Computed values

- Fe5Pd6Au [Immm], 197Au Mössbauer spectrum: r2SCAN quadrupole splitting (Au) 0.67 mm/s, field gradient Vzz (Au) 5.79 ×10²¹ V/m², field gradient's asymmetry (Au) 0.77
- ZnIrAsO6 [P-31c], 193Ir Mössbauer spectrum: r2SCAN quadrupole splitting (Ir) 0.88 mm/s, field gradient Vzz (Ir) 5.69 ×10²¹ V/m², field gradient's asymmetry (Ir) 0.00
- LaIrAs2 [R-3m], 193Ir Mössbauer spectrum: r2SCAN quadrupole splitting (Ir) 0.70 mm/s, field gradient Vzz (Ir) 4.56 ×10²¹ V/m², field gradient's asymmetry (Ir) 0.00
- Sc2Au2Al [P4/mbm], 197Au Mössbauer spectrum: r2SCAN quadrupole splitting (Au) 2.21 mm/s, field gradient Vzz (Au) 19.9 ×10²¹ V/m², field gradient's asymmetry (Au) 0.55
- Ca2IrSb2 [C2/m, no. 12], 193Ir nuclear gamma resonance (NGR) spectrum: r2SCAN+rVV10 quadrupole splitting (Ir) 1.85 mm/s, field gradient Vzz (Ir) 11.9 ×10²¹ V/m², field gradient's asymmetry (Ir) 0.20
- Mg5Pd2Au [Pbam, no. 55], 197Au nuclear gamma resonance (NGR) spectrum: r2SCAN quadrupole splitting (Au) -0.23 mm/s, field gradient Vzz (Au) -2.17 ×10²¹ V/m², field gradient's asymmetry (Au) 0.32
- La2IrCl [R-3m, no. 166], 193Ir nuclear gamma resonance (NGR) spectrum: r2SCAN+rVV10 quadrupole splitting (Ir) -2.59 mm/s, field gradient Vzz (Ir) -16.8 ×10²¹ V/m², field gradient's asymmetry (Ir) 0.00
- BaPdAuGaSn [P4/nmm], 197Au Mössbauer spectrum: r2SCAN quadrupole splitting (Au) 0.42 mm/s, field gradient Vzz (Au) 3.95 ×10²¹ V/m², field gradient's asymmetry (Au) 0.00
- MgNi2IrO6 [R3, no. 146], 193Ir nuclear gamma resonance (NGR) spectrum: r2SCAN quadrupole splitting (Ir) 1.09 mm/s, field gradient Vzz (Ir) 7.06 ×10²¹ V/m², field gradient's asymmetry (Ir) 0.00
- Ba3IrZn2 [Pnma, no. 62], 193Ir nuclear gamma resonance (NGR) spectrum: r2SCAN quadrupole splitting (Ir) 2.34 mm/s, field gradient Vzz (Ir) 15.2 ×10²¹ V/m², field gradient's asymmetry (Ir) 0.08
- Hf2Ir2Au [P4/mbm, no. 127], 193Ir nuclear gamma resonance (NGR) spectrum: r2SCAN quadrupole splitting (Ir) 1.43 mm/s, field gradient Vzz (Ir) 9.07 ×10²¹ V/m², field gradient's asymmetry (Ir) 0.37
- Ca3Ag2Au2 [Cmmm, no. 65], 197Au nuclear gamma resonance (NGR) spectrum: r2SCAN quadrupole splitting (Au) 3.00 mm/s, field gradient Vzz (Au) 25.9 ×10²¹ V/m², field gradient's asymmetry (Au) 0.77
- Sc6Cu5Au [Cmmm, no. 65], 197Au nuclear gamma resonance (NGR) spectrum: r2SCAN quadrupole splitting (Au) -0.14 mm/s, field gradient Vzz (Au) -1.32 ×10²¹ V/m², field gradient's asymmetry (Au) 0.41
- Cs2Au2Tl [C2/c, no. 15], 197Au nuclear gamma resonance (NGR) spectrum: r2SCAN quadrupole splitting (Au) 2.07 mm/s, field gradient Vzz (Au) 18.9 ×10²¹ V/m², field gradient's asymmetry (Au) 0.42
- FeInIrO6 [P-31c, no. 163], 193Ir nuclear gamma resonance (NGR) spectrum: r2SCAN quadrupole splitting (Ir) 0.55 mm/s, field gradient Vzz (Ir) 3.42 ×10²¹ V/m², field gradient's asymmetry (Ir) 0.55
- RhIrPt [P4/nmm, no. 129], 193Ir nuclear gamma resonance (NGR) spectrum: r2SCAN quadrupole splitting (Ir) -0.21 mm/s, field gradient Vzz (Ir) -1.34 ×10²¹ V/m², field gradient's asymmetry (Ir) 0.00